DFT results

Compound, Space group, Theory, Remark, Energy of mixing from Pb3SiGe4 and Ta3SiGe4 in the P-43m structure [meV/atom]
TaPb2SiGe4, P-42m, PBE, doubtful: the cell and its end members may not have kept one structure, 18.72